First-principles data

DFT-r2SCAN gives Ni4GeSi3 in P21/m (remark: metallic, and in good metals electrons carry most of the heat) an electronic contribution to the thermal conductivity (WF law, PBEsol, 300 K) of 74 W/(m·K), a B/G of 2.04, a speed of sound (longitudinal) of 6.55 km/s, a vt of 3.57 km/s, an average speed of sound of 3.98 km/s, a Debye temperature of 514 K and a minimum lattice thermal conductivity κ_min of 1.4 W/(m·K).
r²SCAN+rVV10 predicts that triclinic PdC10N2H8Br2Cl2 in P-1, #2 has a B/G of 2.20, a speed of sound (longitudinal) of 3.01 km/s, a vt of 1.60 km/s, an average speed of sound of 1.79 km/s, a Debye temperature of 223 K and a minimum lattice thermal conductivity κ_min of 0.61 W/(m·K).
DFT-r2SCAN gives BeP2O6 in P21/c an energy offset between the first and second valence bands of 0.00 eV.
DFT-r2SCAN predicts that Sr2MnPd4Ge3 in P-4m2 has an EFG Vzz (Sr) of 1.23 ×10²¹ V/m², a strontium electric field gradient (EFG) asymmetry parameter of 0.36, a magnitude of the Sr quadrupole coupling constant of 9.04 MHz, a highest zero-field quadrupole resonance frequency of the Sr nuclei of 1.49 MHz, an EFG Vzz (Mn) of 3.20 ×10²¹ V/m² and a manganese electric field gradient (EFG) asymmetry parameter of 0.00.
DFT-r2SCAN gives Ag2HgTcF8 in P2/m an EFG Vzz (Ag) of 2.82 ×10²¹ V/m², a silver electric field gradient (EFG) asymmetry parameter of 0.07, an EFG Vzz (Tc) of 3.08 ×10²¹ V/m², a technetium electric field gradient (EFG) asymmetry parameter of 0.58, a magnitude of the Tc quadrupole coupling constant of 9.62 MHz and a highest zero-field quadrupole resonance frequency of the Tc nuclei of 1.56 MHz.
r²SCAN+U+rVV10 predicts that monoclinic AgMnH2Cl8 in C2/m, #12 has a heat of formation of -0.7 eV/atom.
DFT-r2SCAN predicts that rhombohedral Ti2AsN in R3m, #160 has a reflectivity (450 nm) of 49 %, a reflectivity (550 nm) of 50 %, a reflectivity (633 nm) of 53 % and a reflectivity (650 nm) of 53 %.
DFT-r2SCAN predicts that monoclinic Zr2NiGa2 in C2/m, #12 has an EFG Vzz (Ni) of 3.68 ×10²¹ V/m², a nickel electric field gradient (EFG) asymmetry parameter of 0.38, a magnitude of the Ni quadrupole coupling constant of 14.4 MHz and a highest zero-field quadrupole resonance frequency of the Ni nuclei of 7.39 MHz.
r²SCAN+rVV10 gives trigonal Fr3H2Cl in P-3m1, #164 a valence-band hole effective mass within the ab plane of 1.3 m0 and a hole effective mass along c of 4.7 m0.
r²SCAN+U predicts that trigonal MgInUCl6 in P-31c, #163 has a volume per atom of 31 Å^3/atom.
DFT-r2SCAN predicts that rhombohedral Ag7Sb9O25 in R3m, #160 has an average partial charge on silver by Bader partitioning of 0.67 e, an average partial charge on antimony by Bader partitioning of 2.99 e and an average partial charge on oxygen by Bader partitioning of -1.27 e.
DFT-r2SCAN gives CaCoRuP2 in I-4m2 a magnitude of the Co quadrupole coupling constant of 15.5 MHz, a highest zero-field quadrupole resonance frequency of the Co nuclei of 3.33 MHz, an EFG Vzz (Ru) of 2.15 ×10²¹ V/m², a ruthenium electric field gradient (EFG) asymmetry parameter of 0.00, a magnitude of the Ru quadrupole coupling constant of 23.9 MHz and a highest zero-field quadrupole resonance frequency of the Ru nuclei of 7.17 MHz.
DFT-r2SCAN predicts that KEuAsO4 in P21/m has a minimum arsenic–oxygen bond distance d_min of 1.69 angstrom, a minimum europium–oxygen bond distance d_min of 2.48 angstrom and a minimum potassium–oxygen bond distance d_min of 2.76 angstrom.
r²SCAN+U predicts that tetragonal Ca8ZnCo3Si8O28 in P-4, #81 has a volume per atom of 13 Å^3/atom.
DFT-r2SCAN predicts that orthorhombic LaY in Pmmn, #59 has a plasma frequency of 2.56 eV, an rms Fermi velocity ⟨v_F²⟩^(1/2) of 2.66 ×10⁵ m/s, a product of electrical resistivity ρ and carrier mean free path λ of 21.8 ×10⁻¹⁶ Ω m², a lowest plasma frequency ωp of 1.50 eV, a largest intraband plasma frequency of 3.06 eV and a ρλ along the most favorable axis of 16.2 ×10⁻¹⁶ Ω m².
DFT-r2SCAN predicts that monoclinic La3GaSi in P21/m, #11 has a spectral width of the indefinite-permittivity range of 0.00 eV and a ⟨ε2^inter⟩ (800–2500 nm) of 44.